DFT results

[r2SCAN+D4] ordered Mg0.5Zn0.5Cl2 [#12]: electron band mass = 0.50 m_0
[DFT (r2SCAN)] Zn2Cd4SeTe5 [#25], +1.6% biaxial strain in the (010) plane: electron band mass = 0.09 m_0
[DFT (PBE)] Ba2CaWO6 [#87], -1.2% biaxial strain in the (110) plane (remark: doubtful): electron band mass = 0.85 m_0
[DFT (PBEsol)] ScAl5N6 [#146]: electron band mass = 0.82 m_0
[DFT (r2SCAN)] pyrophanite (MnTiO3), on the lattice of ZnTiO3: electron band mass = 2.04 m_0
[PBEsol+U] ordered Mg0.5Hg0.5Se [#160], at 4.5 GPa: electron band mass = 0.05 m_0
[DFT (LDA)] Ta2O5 [C2/m], -0.5% biaxial strain in the (001) plane: electron band mass = 0.43 m_0
[revPBE+D3(BJ)] In2GaAlS6 [P-6m2], at 3 GPa: electron band mass = 0.12 m_0
[DFT (PBE)] LiNbO3-type ZnGeO3 [#161], +1% biaxial strain in the (10-10) plane: electron band mass = 0.20 m_0
[DFT (PBE)] Y3Sc2InN6 [P2/m], +1.5% uniaxial strain along [100], other dimensions held: electron band mass = 0.26 m_0
[r2SCAN+D3(BJ)] AsI3 [#148], at 0.5 GPa: electron band mass = 0.56 m_0
[GLLB-SC] BaSrHf2O6 [#123], +2% biaxial strain in the (100) plane, other dimensions held: electron band mass = 0.58 m_0
[GLLB-SC] W3S5Se, 2D slab, +1.5% uniaxial strain along a shortest lattice vector: electron band mass = 0.29 m_0
[DFT (PBE)] Cd2Zn3S3Se2 [#160]: electron band mass = 0.11 m_0
[DFT (PBEsol)] Pb2AlSbO6 [#123]: electron band mass = 0.33 m_0
[DFT (PBEsol)] ordered W0.5Mo0.5Te2 [#164], +0.8% biaxial strain in the (0001) plane: electron band mass = 0.51 m_0
[DFT (PBE)] Li2Ba2Mg2O5 [#164]: electron band mass = 0.68 m_0
[DFT (PBEsol)] InBN2 [P3m1]: electron band mass = 0.18 m_0
[DFT (PBE)] LaScO3 [#156], at 2 GPa: electron band mass = 1.06 m_0
[DFT (r2SCAN)] InGaAl4As6 [C222], +2.4% biaxial strain in the (001) plane, other dimensions held: electron band mass = 0.09 m_0
[DFT (PBEsol)] Al5BP6 [Cm]: electron band mass = 0.33 m_0
[DFT (PBE)] Ga2AlN3 [#9], -3% biaxial strain in the (001) plane: electron band mass = 0.23 m_0
[DFT (PBE)] Pb2HfSnO6 [#123]: electron band mass = 0.31 m_0
[DFT (PBEsol)] Cd2Pb2S3Se [#156]: electron band mass = 0.28 m_0